Calculated properties

Ge(100)-(2×1), with one H on each dimer atom, band of the symmetric N-C stretch of CH3 bonded to N (mixed with the rock of CH3 bonded to N; 3 modes per cell) at the reacting site after the step Ge-H* + Hf(NMe2)4 → Ge-Hf(NMe2)3* + HNMe2, 1.3 nm² cell | r²SCAN+rVV10 (remark: the product may have lower forms) | minimum harmonic wavenumber among the band's modes 953 cm⁻¹ | harmonic wavenumber of the highest mode in the band 972 cm⁻¹ | harmonic wavenumber for polarization perpendicular to the surface 964 cm⁻¹ | harmonic frequency for in-plane polarization 958 cm⁻¹
α-cristobalite SiO$_{2}$(101) with OSi(CH3)3 and OH surface densities of 2.4 and 2.4 nm⁻², respectively, band of the rock of CH3 bonded to Si (mixed with the antisymmetric Si-C stretch of CH3 bonded to Si; skeletal bend at Si bonded to three C and O; the 2nd highest in wavenumber of 3 such; 8 modes per cell), 1.6 nm² cell | r²SCAN+rVV10 (remark: such values missed their lab check in r2SCAN+rVV10; one of several forms of this termination) | minimum harmonic wavenumber among the band's modes 758 cm⁻¹ | harmonic wavenumber of the highest mode in the band 777 cm⁻¹
(0001) face of beta-Si$_{3}$N$_{4}$ carrying 6.0 NH$_{2}$ sites and 6.0 NH sites per nm², band of the rock of CH3 bonded to N (the 3rd highest in wavenumber of 4 such; 4 modes per cell) at the reacting site after the step N-H* + HfCp(NMe2)3 → N-Hf(C5H5)(NMe2)2* + HNMe2, 1.5 nm² cell | r²SCAN+rVV10 (remark: such values missed their lab check in r2SCAN+rVV10; the product may have lower forms) | minimum harmonic wavenumber among the band's modes 1070 cm⁻¹ | harmonic wavenumber of the highest mode in the band 1108 cm⁻¹
hydroxylated α-Al$_{2}$O$_{3}$(0001) (15.3 bridging OH/nm²), band of the O-H stretch of OH bonded to two Al (the higher in wavenumber of 2 such; 3 modes per cell) at the reacting site after the step O-H* + O-HfCl3* → (O)2HfCl2* + HCl (earlier: HfCl4 binds at O-H and loses Cl as HCl), 1.4 nm² cell | r²SCAN+rVV10 (remark: such values missed their lab check in r2SCAN+rVV10; the product may have lower forms) | minimum harmonic wavenumber among the band's modes 3824 cm⁻¹ | harmonic wavenumber of the highest mode in the band 3862 cm⁻¹
Si(100)-(2×1) surface made up of H–Si–Si–NH$_{2}$ dimers with all NH$_{2}$ groups on one side of the row, band of the antisymmetric C-H stretch of CH3 bonded to Si (6 modes per cell) at the reacting site after the step N-H* + SiMe3(NMe2) → N-SiMe3* + HNMe2, 1.2 nm² cell | r²SCAN+rVV10 (remark: the product may have lower forms) | minimum harmonic wavenumber among the band's modes 3076 cm⁻¹ | harmonic wavenumber of the highest mode in the band 3101 cm⁻¹ | harmonic wavenumber for polarization perpendicular to the surface 3088 cm⁻¹ | harmonic frequency for in-plane polarization 3096 cm⁻¹
hydroxylated m-HfO$_{2}$($\bar{1}$11) with 2.3 terminal and 2.3 bridging OH groups per nm², band of the bend of CH bonded to two C (the 6th highest in wavenumber of 9 such; 3 modes per cell) at the reacting site after the step OH* + aniline → NHPh* + H2O, 1.3 nm² cell | r²SCAN+rVV10 (remark: such values missed their lab check in r2SCAN+rVV10; the product may have lower forms) | minimum harmonic wavenumber among the band's modes 987 cm⁻¹ | harmonic wavenumber of the highest mode in the band 1020 cm⁻¹
hydroxylated ($\bar{1}$11) surface of monoclinic ZrO$_{2}$ with 4.5 bridging OH groups per nm², band of the rock of CH3 bonded to Si (mixed with the antisymmetric Si-C stretch of CH3 bonded to Si; the 3rd highest in wavenumber of 3 such; 2 modes per cell) at the reacting site after the step O-H* + SiMe3(NMe2) → O-SiMe3* + HNMe2, 1.3 nm² cell | r²SCAN+rVV10 (remark: such values missed their lab check in r2SCAN+rVV10; the product may have lower forms) | minimum harmonic wavenumber among the band's modes 668 cm⁻¹ | harmonic wavenumber of the highest mode in the band 687 cm⁻¹
ZnO(0001) (wurtzite, hydroxylated, bridging OH 5.6/nm²), band of the rock of CH3 bonded to Si (the highest in wavenumber of 3 such; 3 modes per cell) at the reacting site after the step O-H* + SiMe3(NMe2) → O-SiMe3* + HNMe2, 1.1 nm² cell | r²SCAN+rVV10 (remark: such values missed their lab check in r2SCAN+rVV10; the slab has an unscreened polarization field; the product may have lower forms) | minimum harmonic wavenumber among the band's modes 819 cm⁻¹ | harmonic wavenumber of the highest mode in the band 840 cm⁻¹